When orthorhombic K3SrNb2Mo2O12 (space group Fdd2) (double counting: following, bands: pbesol, kelvin: 600) is calculated with PBEsol+DMFT at 600 K, paramagnetic, the paramagnetic DMFT band gap is 0.0 eV, the mass enhancement m*/m from DFT+DMFT is 1.40, the DMFT electronic specific heat coefficient per formula unit is 23.0 mJ/(mol K²), the largest long-lived local moment along one axis in paramagnetic DMFT is 0.43 μ_B and the largest DMFT instantaneous on-site magnetic moment (z component) is 1.69 μ_B.
When tetragonal YFe4Al8 (space group I4/mmm) is calculated with DFT (LDA), the turn angle per unit length of the magnetic spiral by the generalized Bloch theorem (GBT) is 0 ° per nm.
We ran DFT-r2SCAN on monoclinic VO(AsO4) (vanadyl arsenate) (space group Cc) and found that its ion-clamped dielectric constant (r²SCAN) is 3.50.
When K5Sr3Nb4Mo4O24 (space group C2) is calculated with DFT-PBEsol, the V/N is 12.4 A^3/atom.
When orthorhombic TaRh3Ge (space group Cmmm) is calculated with DFT-r2SCAN, the ΔEf is -0.50 eV/atom.
When the (20-23) Zr2AlN MAX phase surface is calculated with DFT-r2SCAN, the surface energy per unit area is 1.81 J/m^2.
When rhombohedral CaTcO3 (space group R-3c) is calculated with DFT-r2SCAN, the largest atomic magnetic moment is 1.52 μ_B, the saturation magnetic polarisation Js is 0.00 T and the energy by which FM order is favored over the best competing order is -278 meV per magnetic atom.
When IrO3F (space group Imma) is calculated with r2SCAN+rVV10, the V/N is 13.0 A^3/atom.
We ran DFT-r2SCAN on GaAsSe (space group Pbam) and found that its ρ is 4.80 g cm⁻³, its E_hull (compound itself excluded from the hull) is -5 meV/atom and its cohesive energy is 3.24 eV/atom.
We ran DFT-HSE06 on cubic Cd3IrO6 (space group Ia-3) and found that its computed band-gap energy is 1.54 eV.
When Mg2InC (space group Cm) is calculated with DFT-r2SCAN, the V/N is 19.6 A^3/atom.
When monoclinic MoMn5C3 (space group Cm) is calculated with DFT-r2SCAN, the ρ is 7.01 g cm⁻³, the E_hull (compound itself excluded from the hull) is 63 meV/atom, the cohesive energy is 4.99 eV/atom and the total DOS at the Fermi energy is 0.55 per eV per atom.
We ran DFT-r2SCAN on tetragonal Th4PaPt4Cd (space group P4/m) (remark: the magnetic order is undecided) and found that its largest atomic magnetic moment is 0.76 μ_B, its saturation magnetic polarisation Js is 0.06 T, its absolute value of the spin polarization at EF is 2 % and its energy by which FM order is favored over the best competing order is 3 meV per magnetic atom.
When orthorhombic Cr5B4 (space group Immm) is calculated with DFT-r2SCAN, the largest atomic magnetic moment is 1.74 μ_B, the saturation magnetic polarisation Js is 0.06 T and the absolute value of the spin polarization at EF is 13 %.
We ran DFT-PBEsol on orthorhombic Li3Co4Ni3Ga8 (space group Cmmm) (remark: the magnetic order is undecided) and found that its magnetic moment per atom is 0.00 μB per atom.
We ran r2SCAN+rVV10 on tetragonal GeWO5 (space group I4/mmm) and found that its computed smallest direct band-gap energy Eg,dir is 1.96 eV.
We ran DFT-HSE06 on rhombohedral La2CuAlO6 (space group R32) and found that its computed band-gap energy is 2.37 eV.
When tetragonal YB2C2 (space group P4/mbm) is calculated with DFT-r2SCAN, the V/N is 10.2 A^3/atom.
When trigonal CaMn2Co5 (space group P-3m1) is calculated with DFT-r2SCAN, the ΔEf is -0.09 eV/atom.
When orthorhombic ZnMn3O4 (space group Pmm2) is calculated with r2SCAN+U, the ρ is 4.74 g cm⁻³ and the E_hull (compound itself excluded from the hull) is 14 meV/atom.
When tetragonal CoNiSi4 (space group P4/mmm) is calculated with DFT-r2SCAN, the magnetic moment per atom is 0.00 μB per atom.
When monoclinic PbAu2O4 (space group P2_1/m) (spin polarisation off) is calculated with r2SCAN+rVV10, the ΔEf is -0.49 eV/atom.
We ran DFT-r2SCAN on hexagonal Ga2ReN3 (space group P6_3/mmc) and found that its V/N is 12.4 A^3/atom.
When InGeF7 (space group P21) (no spin) is calculated with r2SCAN+U+rVV10, the ρ is 4.96 g cm⁻³.
We ran HSE06 with spin-orbit coupling on Ba3PbTe4 (space group Pm-3m) and found that its ΔEg (smallest vertical gap minus band gap, HSE06 with SOC) is 0.40 eV and its HSE06 band gap reduction due to spin-orbit coupling is 1.35 eV.
When tetragonal Mn6Cu3Ga (space group P4/nmm) is calculated with DFT-r2SCAN, the ρ is 7.27 g cm⁻³, the E_hull (compound itself excluded from the hull) is 19 meV/atom, the cohesive energy is 3.52 eV/atom and the total DOS at the Fermi energy is 0.27 per eV per atom.
When trigonal Co3Au2O6 (space group P-3m1) is calculated with r2SCAN+U, the ΔEf is -0.83 eV/atom.
When NaSbF6 (space group Ia-3) is calculated with DFT-r2SCAN, the computed band-gap energy is 5.99 eV.
When orthorhombic SrTi3Au5 (space group Cmcm) is calculated with DFT-r2SCAN, the ρ is 11.50 g cm⁻³, the E_hull (compound itself excluded from the hull) is 201 meV/atom, the cohesive energy is 4.04 eV/atom and the total DOS at the Fermi energy is 0.68 per eV per atom.
When monoclinic Sb2SiS5 (space group P2/c) is calculated with r2SCAN+rVV10, the V/N is 26.9 A^3/atom.
We ran DFT-r2SCAN on orthorhombic W2FePd (space group Pmm2) and found that its computed band-gap energy is 0.00 eV.
We ran DFT-r2SCAN on hexagonal Mg2MnWN4 (space group P6_3/mmc) and found that its V/N is 9.4 A^3/atom.